compound; space group; system; theory; remark; strain energy per atom [meV per atom]
GeSi7; #146; under biaxial strain of +2.4% in the (0001) plane, other dimensions fixed; DFT-PBEsol; doubtful; 13.35